Computed values

crystal; space group; case; theory; remark; result
quartz (SiO₂); P3₂21; Hf on the Si site adjacent to P on the Si site, lowest-energy configuration for each charge state; DD-r2SCAN; not checked against measurements; "relaxation volume of the defect with charge +1, electron chemical potential at the VBM 12.6 Å^3; Ω_rel for q = +1 with E_F at the conduction-band minimum 33.3 Å^3; strain derivative of the defect formation energy, dE_f/dε, for biaxial tension in the (001) plane, q = +1, E_F at the VBM -48 meV/%; dE_f/dε for uniaxial stress ∥ [100] (ε > 0 in tension, q = +1, E_F = E_VBM, min. over orientations) -61 meV/%; strain coefficient of the formation energy (tension positive) for uniaxial loading along [100] with free lateral relaxation, most positive over orientations, charge +1, Fermi level at E_V 53 meV/%"
amorphous HfO2 with 6.7 OH per nm²; -; reaction O-H* + ZrCp(NMe2)3 → O-Zr(C5H5)(NMe2)2* + HNMe2 (first ligand exchange), 1.19 nm² cell; RPBE//r2SCAN+rVV10; "r2SCAN+rVV10 missed its lab check on barriers; a barrierless path may exist; one patch of a glass that a learned potential made; other bonds change too; the path ends above the lowest product, and the step's own rise may be far lower"; energetic span of the reaction path, desorption included (largest rise from any state to a later one) 0.93 eV